orthorhombic PbLaInTe3 in #44, temperature: 600, bands: hse06, carriers: holes, doping: 19
functional: AMSET without the carriers' screening of phonons (r2SCAN's bands fitted to HSE06's, with spin-orbit coupling)
1/τ_POP (holes, pure crystal, 600 K): 177.8 per ps
Seebeck coefficient calculated with AMSET at 600 K and a hole concentration of 10¹⁹ cm⁻³: 376 uV/K

orthorhombic SiS2 (silicon disulfide) in #72
functional: HSE
net magnetic moment μ: 0.00 μB/atom

β-diplatinum silicide
functional: r²SCAN
r.m.s. velocity on the Fermi surface: 6.98 10⁵ m/s
plasma frequency along the a axis: 3.63 eV
unscreened plasma frequency along b: 3.63 eV
ω_p,c: 4.54 eV

cubic Ti7MnFe16Si8 in #225
functional: r²SCAN
ΔH_f: -0.47 eV/atom

triclinic Hf7ZrO16 in #2
functional: r²SCAN
ΔH_f: -3.79 eV/atom

monoclinic CdZnSb3As in #14, (110) face
functional: r²SCAN
surface energy σ: 0.32 J/m2

orthorhombic CdInAlS4 in #74
functional: r2SCAN+rVV10
atomic volume: 21.2 A^3/atom

trigonal Hf4Te3Se5 in #156, temperature: 300, bands: hse06, doping: 20
functional: Boltzmann transport at a constant relaxation time (r2SCAN's bands fitted to HSE06's, with spin-orbit coupling)
n-type Seebeck coefficient S (CRTA, n = 10²⁰ cm⁻³, T = 300 K): -176 uV/K
n-type conductivity mass at 300 K and a doping level of 10²⁰ cm⁻³: 0.68 m_0
Fermi surface complexity factor at 300 K for an electron concentration of 10²⁰ cm⁻³: 3.9
peak thermoelectric power factor (PF) for electrons at 300 K with a constant relaxation time of 10 fs: 17.9 μW/(cm K²)
maximum n-type power factor along the best axis at 300 K (τ = 10 fs): 26.9 μW/(cm K²)
n-type PF_best/PF_worst at 300 K and the optimal doping for the best axis: 18.2

cubic K2Ba2Mg7Ga4F24 in #227
functional: a learned potential, at 300 K with vibrations, on a structure that the potential relaxed and DFT didn't
volume at 300 K from a machine-learned potential including vibrational effects: 13.64 A^3/atom

cubic DyGa2Sn14 in #216
functional: r²SCAN
density: 5.77 g/cm^3
energy relative to the most stable decomposition products: 86 meV atom⁻¹
electronic DOS g(E_F): 0.29 per eV per atom

cubic Ce3N4 in #220
functional: HSE
atomic volume: 14.2 A^3/atom

orthorhombic NaCaGa3P4 in #25
functional: r²SCAN
elastic shear modulus: 47 GPa
Young's modulus: 115 GPa

tetragonal BeAl2Se4 in #82
functional: HSE
calculated direct band gap: 3.28 eV
calculated band gap including spin-orbit coupling: 3.15 eV

CuCdAuSiTe4 in I-4, temperature: 300, bands: hse06, carriers: electrons, doping: 19
functional: strained cells' stresses (r2SCAN+rVV10)
input longitudinal modulus for the AMSET calculation: 82 GPa

rhombohedral Zr3BeB3N in #160
functional: r²SCAN
elastic shear modulus: 192 GPa
Young's modulus: 447 GPa

monoclinic TlGa2I3 in #11, (110) face
functional: r2SCAN+rVV10
surface energy σ: 0.26 J/m2